We ran PBEsol on a neutral Pb vacancy defect (site 3 of 4) in Pb4SnZnTe6 [#1] (36-atom cell) and found that its avg. 1NN radial relaxation around the defect (+ outward, − inward) is -0.023 Å and its largest displacement magnitude among host-lattice atoms is 0.864 Å.

When a neutral N vacancy (6-fold site) in LiSr2Fe2N3 [C2/c] (32-atom cell) is calculated with PBEsol, the avg. 1NN radial relaxation around the defect (+ outward, − inward) is 0.007 Å and the largest displacement magnitude among host-lattice atoms is 0.161 Å.

We ran r2SCAN on a neutral As vacancy defect (site 1 of 2) in Ga3N2As [#156] (36-atom cell) and found that its avg. 1NN radial relaxation around the defect (+ outward, − inward) is -0.442 Å and its largest displacement magnitude among host-lattice atoms is 0.669 Å.

When a neutral Se vacancy defect (site 2 of 2) in ordered CdS0.5Se0.5 [#2] (36-atom cell) is calculated with r2SCAN, the avg. 1NN radial relaxation around the defect (+ outward, − inward) is 0.122 Å and the largest displacement magnitude among host-lattice atoms is 0.148 Å.

When a neutral Se-on-Te antisite (site 2 of 3) in Cd6S2SeTe3 [#156] (36-atom cell) is calculated with r2SCAN, the avg. 1NN radial relaxation around the defect (+ outward, − inward) is -0.138 Å and the largest displacement magnitude among host-lattice atoms is 0.140 Å.

When a neutral Sb vacancy (next to 1 Al, 2 Ga and 1 In) in InGa2AlSb4 [Amm2] (32-atom cell) is calculated with r2SCAN, the avg. 1NN radial relaxation around the defect (+ outward, − inward) is -0.290 Å and the largest displacement magnitude among host-lattice atoms is 1.182 Å.

We ran r2SCAN on a neutral Pt-on-Pd antisite in PtPdAl [#62] (24-atom cell) and found that its avg. 1NN radial relaxation around the defect (+ outward, − inward) is 0.002 Å and its largest displacement magnitude among host-lattice atoms is 0.016 Å.

We ran r2SCAN on a neutral Rh vacancy defect in Ta3V3Rh2 [#155] (32-atom cell) and found that its avg. 1NN radial relaxation around the defect (+ outward, − inward) is 0.000 Å and its largest displacement magnitude among host-lattice atoms is 0.071 Å.

When a neutral Al vacancy in TiPt2Al [P4/mmm] (32-atom cell) is calculated with r2SCAN, the avg. 1NN radial relaxation around the defect (+ outward, − inward) is -0.025 Å and the largest displacement magnitude among host-lattice atoms is 0.118 Å.

We ran r2SCAN on a neutral Al-on-P antisite in Ga4AlN4P [#44] (50-atom cell) and found that its avg. 1NN radial relaxation around the defect (+ outward, − inward) is 0.086 Å and its largest displacement magnitude among host-lattice atoms is 0.592 Å.

We ran r2SCAN on a neutral Zr vacancy defect (11-fold site) in Zr2Ge [#157] (27-atom cell) and found that its avg. 1NN radial relaxation around the defect (+ outward, − inward) is -0.014 Å and its largest displacement magnitude among host-lattice atoms is 0.185 Å.

When a neutral Pt vacancy defect (site 1 of 3) in Sr2Pt4Ga3Sb [#115] (30-atom cell) is calculated with r2SCAN, the avg. 1NN radial relaxation around the defect (+ outward, − inward) is -0.066 Å and the largest displacement magnitude among host-lattice atoms is 0.099 Å.

We ran r2SCAN on a neutral Zr vacancy defect in Zr2Cu2Zn [#127] (30-atom cell) and found that its avg. 1NN radial relaxation around the defect (+ outward, − inward) is -0.176 Å and its largest displacement magnitude among host-lattice atoms is 0.396 Å.

When a neutral Sc vacancy in Sc2ZrPd [P4/mmm] (32-atom cell) is calculated with r2SCAN, the avg. 1NN radial relaxation around the defect (+ outward, − inward) is 0.014 Å and the largest displacement magnitude among host-lattice atoms is 0.194 Å.

We ran r2SCAN on a neutral Ti vacancy in TiCo4Al3 [I4/mmm] (32-atom cell) and found that its avg. 1NN radial relaxation around the defect (+ outward, − inward) is -0.033 Å and its largest displacement magnitude among host-lattice atoms is 0.060 Å.

When a neutral C vacancy (next to 4 Si) in Ti2Si3C5 [Imm2] (50-atom cell) is calculated with r2SCAN, the avg. 1NN radial relaxation around the defect (+ outward, − inward) is 0.211 Å and the largest displacement magnitude among host-lattice atoms is 0.352 Å.

When a neutral Na vacancy defect in sodium hydrogen fluoride [#58] (32-atom cell) is calculated with PBEsol, the avg. 1NN radial relaxation around the defect (+ outward, − inward) is 0.230 Å and the largest displacement magnitude among host-lattice atoms is 0.256 Å.

When a neutral Fe-on-Cu antisite in Sr3Cu2Fe2As4 [#164] (33-atom cell) is calculated with r2SCAN, the avg. 1NN radial relaxation around the defect (+ outward, − inward) is -0.001 Å and the largest displacement magnitude among host-lattice atoms is 0.075 Å.

When a neutral Pt vacancy in CoPt2Al4 [R-3m] (28-atom cell) is calculated with r2SCAN, the avg. 1NN radial relaxation around the defect (+ outward, − inward) is -0.036 Å and the largest displacement magnitude among host-lattice atoms is 0.217 Å.

We ran r2SCAN on a neutral La vacancy (next to 8 La and 4 Sn) in La6SnGe [P4/mmm] (32-atom cell) and found that its avg. 1NN radial relaxation around the defect (+ outward, − inward) is -0.143 Å and its largest displacement magnitude among host-lattice atoms is 0.255 Å.

When a neutral Te vacancy defect in Pb2Sn2Se3Te [#47] (32-atom cell) is calculated with r2SCAN, the avg. 1NN radial relaxation around the defect (+ outward, − inward) is -0.132 Å and the largest displacement magnitude among host-lattice atoms is 0.236 Å.

We ran r2SCAN on a neutral Pd-on-Ca antisite in CaPdCuGa [#160] (32-atom cell) and found that its avg. 1NN radial relaxation around the defect (+ outward, − inward) is -0.070 Å and its largest displacement magnitude among host-lattice atoms is 1.175 Å.

We ran r2SCAN on a neutral Nb-on-Mo antisite (site 3 of 3) in ordered Ta0.5Nb0.5Mo3 [#123] (32-atom cell) and found that its avg. 1NN radial relaxation around the defect (+ outward, − inward) is 0.021 Å and its largest displacement magnitude among host-lattice atoms is 0.026 Å.

When a neutral S vacancy defect (site 4 of 8) in NbW2SnS8 [#156] (36-atom cell) is calculated with r²SCAN+rVV10, the avg. 1NN radial relaxation around the defect (+ outward, − inward) is 0.204 Å and the largest displacement magnitude among host-lattice atoms is 0.485 Å.

We ran r2SCAN on a neutral Hg-on-Se antisite (site 6 of 7) in Cd7HgSe7Te [P3m1] (48-atom cell) and found that its avg. 1NN radial relaxation around the defect (+ outward, − inward) is 0.218 Å and its largest displacement magnitude among host-lattice atoms is 0.443 Å.

We ran r2SCAN on a neutral In vacancy defect (site 2 of 3) in In2GaN3 [#115] (48-atom cell) and found that its avg. 1NN radial relaxation around the defect (+ outward, − inward) is 0.187 Å and its largest displacement magnitude among host-lattice atoms is 0.221 Å.

When a neutral S vacancy defect (site 1 of 5) in W3MoS5Te3 [#156] (36-atom cell) is calculated with rVV10, the avg. 1NN radial relaxation around the defect (+ outward, − inward) is -0.065 Å and the largest displacement magnitude among host-lattice atoms is 0.067 Å.

When a neutral O vacancy defect (next to 2 Ga and 2 Mg) in Mg2Ga3AlO8 [#12] (28-atom cell) is calculated with r2SCAN, the avg. 1NN radial relaxation around the defect (+ outward, − inward) is -0.057 Å and the largest displacement magnitude among host-lattice atoms is 0.250 Å.

When a neutral W vacancy defect (site 2 of 3) in ordered W0.875Mo0.125 [#166] (32-atom cell) is calculated with r2SCAN, the avg. 1NN radial relaxation around the defect (+ outward, − inward) is -0.021 Å and the largest displacement magnitude among host-lattice atoms is 0.026 Å.

When a neutral Si vacancy defect in CaPt3Si [#107] (25-atom cell) is calculated with r2SCAN, the avg. 1NN radial relaxation around the defect (+ outward, − inward) is -0.122 Å and the largest displacement magnitude among host-lattice atoms is 0.145 Å.

We ran r2SCAN on a neutral Cr vacancy defect in Cu4CrSe4 [#121] (36-atom cell) and found that its avg. 1NN radial relaxation around the defect (+ outward, − inward) is 0.014 Å and its largest displacement magnitude among host-lattice atoms is 0.140 Å.

When a neutral N vacancy (next to 2 In and 4 Sc) in ScInN2 [Pmmm] (24-atom cell) is calculated with r2SCAN, the avg. 1NN radial relaxation around the defect (+ outward, − inward) is 0.053 Å and the largest displacement magnitude among host-lattice atoms is 0.135 Å.